Relaxed structures from a DFT study of CH3N(CH2)CH3 adsorbed on Al/Ru-terminated RuAl(110)

They can include metastable forms and reference structures, such as a clean host or a free molecule. Learned potentials proposed many of the starting structures, and made any amorphous part.

A slab (Al32C3H8NRu32), relaxed in rev-vdW-DF2 with the first 32 atoms held:
76
Lattice="10.3674 0 0 -3.4558 9.7744 0 0 0 22.5" pbc="T T F"
Ru 0.864 1.222 6
Al 3.456 1.222 6
Ru 6.048 1.222 6
Al 8.639 1.222 6
Al 0 3.665 6
Ru 2.592 3.665 6
Al 5.184 3.665 6
Ru 7.776 3.665 6
Ru -0.864 6.109 6
Al 1.728 6.109 6
Ru 4.32 6.109 6
Al 6.912 6.109 6
Al -1.728 8.553 6
Ru 0.864 8.553 6
Al 3.456 8.553 6
Ru 6.048 8.553 6
Al 0 0 8.116
Ru 2.592 0 8.116
Al 5.184 0 8.116
Ru 7.776 0 8.116
Ru -0.864 2.444 8.116
Al 1.728 2.444 8.116
Ru 4.32 2.444 8.116
Al 6.912 2.444 8.116
Al -1.728 4.887 8.116
Ru 0.864 4.887 8.116
Al 3.456 4.887 8.116
Ru 6.048 4.887 8.116
Ru -2.592 7.331 8.116
Al 0 7.331 8.116
Ru 2.592 7.331 8.116
Al 5.184 7.331 8.116
Ru 0.855 1.223 10.199
Al 3.458 1.214 10.209
Ru 6.051 1.226 10.212
Al 8.646 1.231 10.234
Ru 2.592 3.674 10.201
Al 5.185 3.675 10.208
Ru 7.776 3.658 10.201
Ru -0.864 6.106 10.208
Al 1.702 6.088 10.25
Ru 4.306 6.119 10.205
Al 6.897 6.11 10.212
Ru 0.873 8.545 10.207
Al -1.724 8.557 10.207
Al 3.458 8.56 10.221
Ru 6.047 8.555 10.21
Al 0.004 3.67 10.255
Al 1.782 2.414 12.245
Al 0.003 0.034 12.346
Ru 7.784 0.003 12.307
Ru 4.358 2.437 12.287
Al 6.95 2.455 12.344
Al 3.432 4.873 12.324
Ru 6.018 4.887 12.307
Al 8.575 4.933 12.252
Al 0.005 7.313 12.312
Ru 2.599 7.321 12.3
Al 5.18 7.331 12.343
Ru -2.602 7.365 12.294
Ru -0.853 9.754 12.302
Al 1.741 9.761 12.346
Ru -0.82 2.465 12.398
Ru 0.819 4.856 12.543
C -0.47 4.03 14.138
H -0.626 2.918 14.369
H -1.317 4.58 14.579
N 0.785 4.528 14.688
H 1.648 2.593 14.815
H -0.081 6.418 15.092
C 1.646 3.542 15.367
H 2.675 3.924 15.408
C 0.645 5.73 15.54
H 1.619 6.234 15.6
H 1.27 3.365 16.391
H 0.312 5.437 16.553

A slab (Al32C3H8NRu32), relaxed in rev-vdW-DF2 with the first 32 atoms held:
76
Lattice="10.3674 0 0 -3.4558 9.7744 0 0 0 22.5" pbc="T T F"
Ru 0.864 1.222 6
Al 3.456 1.222 6
Ru 6.048 1.222 6
Al 8.639 1.222 6
Al 0 3.665 6
Ru 2.592 3.665 6
Al 5.184 3.665 6
Ru 7.776 3.665 6
Ru -0.864 6.109 6
Al 1.728 6.109 6
Ru 4.32 6.109 6
Al 6.912 6.109 6
Al -1.728 8.553 6
Ru 0.864 8.553 6
Al 3.456 8.553 6
Ru 6.048 8.553 6
Al 0 0 8.116
Ru 2.592 0 8.116
Al 5.184 0 8.116
Ru 7.776 0 8.116
Ru -0.864 2.444 8.116
Al 1.728 2.444 8.116
Ru 4.32 2.444 8.116
Al 6.912 2.444 8.116
Al -1.728 4.887 8.116
Ru 0.864 4.887 8.116
Al 3.456 4.887 8.116
Ru 6.048 4.887 8.116
Ru -2.592 7.331 8.116
Al 0 7.331 8.116
Ru 2.592 7.331 8.116
Al 5.184 7.331 8.116
Ru 0.865 1.216 10.214
Al 3.465 1.236 10.208
Ru 6.061 1.212 10.198
Al 8.656 1.246 10.245
Al -0.016 3.633 10.245
Ru 2.576 3.675 10.203
Al 5.172 3.652 10.212
Ru 7.776 3.67 10.213
Ru -0.846 6.102 10.2
Al 1.739 6.124 10.218
Ru 4.33 6.103 10.208
Al 6.923 6.123 10.213
Al -1.736 8.536 10.215
Al 3.448 8.542 10.227
Ru 0.855 8.56 10.208
Ru 6.032 8.556 10.202
Ru 2.621 0.004 12.285
Al 5.208 0 12.338
Al 1.719 2.448 12.298
Ru 4.312 2.438 12.315
Al 6.894 2.453 12.276
Ru 0.853 4.901 12.282
Al 3.445 4.881 12.339
Ru 6.032 4.898 12.284
Al 8.632 4.887 12.301
Al -0.008 7.335 12.341
Ru 2.587 7.324 12.324
Al 5.182 7.338 12.342
Ru 7.773 7.324 12.321
Al -3.417 9.758 12.287
Ru 4.325 9.773 12.296
Ru 9.495 2.4 12.643
C 9.349 1.325 14.489
H 8.39 0.862 14.767
N -0.943 2.722 14.791
H -0.164 0.749 14.864
H 7.323 2.925 14.979
H 1.151 2.626 15.088
H 0.436 4.253 15.253
H 8.257 4.407 15.309
C 8.238 3.316 15.439
C 0.287 3.185 15.467
H 8.25 3.07 16.516
H 0.191 3.032 16.557

A slab (Al32C3H8NRu32), relaxed in rev-vdW-DF2 with the first 32 atoms held:
76
Lattice="10.3674 0 0 -3.4558 9.7744 0 0 0 22.5" pbc="T T F"
Ru 0.864 1.222 6
Al 3.456 1.222 6
Ru 6.048 1.222 6
Al 8.639 1.222 6
Al 0 3.665 6
Ru 2.592 3.665 6
Al 5.184 3.665 6
Ru 7.776 3.665 6
Ru -0.864 6.109 6
Al 1.728 6.109 6
Ru 4.32 6.109 6
Al 6.912 6.109 6
Al -1.728 8.553 6
Ru 0.864 8.553 6
Al 3.456 8.553 6
Ru 6.048 8.553 6
Al 0 0 8.116
Ru 2.592 0 8.116
Al 5.184 0 8.116
Ru 7.776 0 8.116
Ru -0.864 2.444 8.116
Al 1.728 2.444 8.116
Ru 4.32 2.444 8.116
Al 6.912 2.444 8.116
Al -1.728 4.887 8.116
Ru 0.864 4.887 8.116
Al 3.456 4.887 8.116
Ru 6.048 4.887 8.116
Ru -2.592 7.331 8.116
Al 0 7.331 8.116
Ru 2.592 7.331 8.116
Al 5.184 7.331 8.116
Ru 0.873 1.214 10.207
Al 3.464 1.238 10.215
Ru 6.063 1.217 10.203
Al 8.648 1.234 10.226
Al -0.012 3.65 10.218
Ru 2.574 3.671 10.199
Al 5.172 3.651 10.213
Ru 7.765 3.672 10.208
Ru -0.849 6.1 10.202
Al 1.743 6.14 10.243
Ru 4.319 6.105 10.214
Al 6.923 6.122 10.212
Al -1.737 8.538 10.209
Al 3.439 8.528 10.245
Ru 0.864 8.558 10.215
Ru 6.034 8.562 10.199
Al 5.149 0.012 12.292
Ru 7.77 0.003 12.293
Al 10.346 -0.001 12.337
Ru -0.86 2.45 12.324
Al 1.736 2.439 12.34
Ru 4.322 2.447 12.321
Al 6.913 2.438 12.341
Al -1.718 4.892 12.337
Ru 0.874 4.873 12.28
Al 3.464 4.883 12.297
Ru 6.063 4.878 12.284
Ru -2.586 7.335 12.315
Al 0.006 7.327 12.296
Al 5.197 7.322 12.281
Ru -0.89 9.77 12.285
Ru 2.597 7.366 12.653
C 2.745 8.402 14.518
N 2.636 7.003 14.796
H 3.71 8.84 14.807
H 1.898 8.99 14.889
H 4.731 6.742 14.989
H 0.542 7.14 15.082
H 1.22 5.494 15.221
H 3.756 5.281 15.296
C 3.803 6.37 15.441
C 1.391 6.555 15.455
H 3.794 6.6 16.521
H 1.484 6.686 16.548

A slab (Al32C3H8NRu32), relaxed in rev-vdW-DF2 with the first 32 atoms held:
76
Lattice="10.3674 0 0 -3.4558 9.7744 0 0 0 22.5" pbc="T T F"
Ru 0.864 1.222 6
Al 3.456 1.222 6
Ru 6.048 1.222 6
Al 8.639 1.222 6
Al 0 3.665 6
Ru 2.592 3.665 6
Al 5.184 3.665 6
Ru 7.776 3.665 6
Ru -0.864 6.109 6
Al 1.728 6.109 6
Ru 4.32 6.109 6
Al 6.912 6.109 6
Al -1.728 8.553 6
Ru 0.864 8.553 6
Al 3.456 8.553 6
Ru 6.048 8.553 6
Al 0 0 8.116
Ru 2.592 0 8.116
Al 5.184 0 8.116
Ru 7.776 0 8.116
Ru -0.864 2.444 8.116
Al 1.728 2.444 8.116
Ru 4.32 2.444 8.116
Al 6.912 2.444 8.116
Al -1.728 4.887 8.116
Ru 0.864 4.887 8.116
Al 3.456 4.887 8.116
Ru 6.048 4.887 8.116
Ru -2.592 7.331 8.116
Al 0 7.331 8.116
Ru 2.592 7.331 8.116
Al 5.184 7.331 8.116
Ru 0.877 1.214 10.198
Al 3.462 1.232 10.228
Ru 6.056 1.215 10.208
Al 8.647 1.237 10.213
Al -0.01 3.653 10.208
Ru 2.583 3.671 10.208
Al 5.174 3.651 10.218
Ru 7.762 3.677 10.203
Ru -0.859 6.111 10.214
Al 1.741 6.121 10.215
Ru 4.332 6.095 10.2
Al 6.937 6.135 10.245
Al -1.744 8.531 10.244
Al 3.447 8.537 10.213
Ru 0.856 8.566 10.202
Ru 6.044 8.55 10.212
Al 5.172 0 12.342
Ru 7.758 0.011 12.284
Al 10.348 0.016 12.274
Al 1.736 2.42 12.338
Ru -0.862 2.455 12.314
Ru 4.325 2.451 12.322
Al 6.914 2.456 12.339
Ru 0.869 4.858 12.286
Al 3.449 4.894 12.341
Ru 6.032 4.894 12.283
Al 8.632 4.897 12.299
Al 0.031 7.298 12.285
Ru 2.599 7.336 12.32
Al 5.184 7.338 12.302
Ru -0.865 9.768 12.3
Ru -2.552 7.357 12.64
C -1.58 7.889 14.475
H -1.475 8.951 14.746
N 7.505 7.334 14.79
H -0.742 7.29 14.854
H 6.584 9.236 14.968
H 8.325 5.407 15.097
H 6.553 5.516 15.285
H 5.522 7.847 15.315
C 6.54 8.245 15.437
C 7.507 6.027 15.48
H 6.779 8.329 16.512
H 7.633 6.183 16.567

A slab (Al32C3H8NRu32), relaxed in rev-vdW-DF2 with the first 32 atoms held:
76
Lattice="10.3674 0 0 -3.4558 9.7744 0 0 0 22.5" pbc="T T F"
Ru 0.864 1.222 6
Al 3.456 1.222 6
Ru 6.048 1.222 6
Al 8.639 1.222 6
Al 0 3.665 6
Ru 2.592 3.665 6
Al 5.184 3.665 6
Ru 7.776 3.665 6
Ru -0.864 6.109 6
Al 1.728 6.109 6
Ru 4.32 6.109 6
Al 6.912 6.109 6
Al -1.728 8.553 6
Ru 0.864 8.553 6
Al 3.456 8.553 6
Ru 6.048 8.553 6
Al 0 0 8.116
Ru 2.592 0 8.116
Al 5.184 0 8.116
Ru 7.776 0 8.116
Ru -0.864 2.444 8.116
Al 1.728 2.444 8.116
Ru 4.32 2.444 8.116
Al 6.912 2.444 8.116
Al -1.728 4.887 8.116
Ru 0.864 4.887 8.116
Al 3.456 4.887 8.116
Ru 6.048 4.887 8.116
Ru -2.592 7.331 8.116
Al 0 7.331 8.116
Ru 2.592 7.331 8.116
Al 5.184 7.331 8.116
Ru 0.868 1.218 10.207
Al 3.464 1.225 10.218
Ru 6.06 1.242 10.243
Al 8.645 1.214 10.206
Ru 7.767 3.647 10.244
Al 0.003 3.671 10.194
Ru 2.597 3.662 10.199
Al 5.188 3.68 10.248
Ru -0.866 6.109 10.207
Al 1.721 6.111 10.211
Ru 4.318 6.117 10.201
Al 6.912 6.099 10.196
Al -1.734 8.549 10.219
Ru 6.047 8.548 10.202
Ru 0.855 8.553 10.211
Al 3.445 8.557 10.194
Al 5.16 0.041 12.314
Ru -0.784 2.42 12.271
Al 1.777 2.45 12.344
Ru 0.838 4.886 12.295
Al 3.394 4.945 12.279
Al 8.633 4.869 12.306
Al 5.172 7.295 12.332
Ru 7.741 7.279 12.299
Ru 2.573 7.369 12.294
Ru 4.337 9.719 12.277
Al 6.921 9.735 12.343
Ru -0.875 9.77 12.302
Ru 4.32 2.519 12.368
Ru 6.01 4.852 12.425
Al -0.027 7.334 12.359
Al 7.02 2.386 12.489
C 5.498 3.528 14.077
H 4.537 2.867 14.21
N 6.644 2.694 14.567
H 5.268 4.346 14.794
H 7.836 4.428 14.804
H 5.483 0.945 14.869
C 7.623 3.49 15.333
C 6.242 1.538 15.396
H 8.555 2.916 15.44
H 7.123 0.907 15.578
H 7.216 3.73 16.332
H 5.825 1.884 16.359
